{"formula": "tetragonal ordered W0.5Mo0.5Pt2", "sg": "P4/mmm", "case": "(110) facet, 3.9 Å film", "xc": "r²SCAN+SOC", "density of states within about 0.2 eV of the Fermi level [states/eV per atom]": 1.032}
{"formula": "Zr8Sn", "case": "(110)-oriented slab, about 14 Å thick ({100} on the underlying cubic axes)", "xc": "HSE06", "density of states within about 0.2 eV of the Fermi level [states/eV per atom]": 1.244}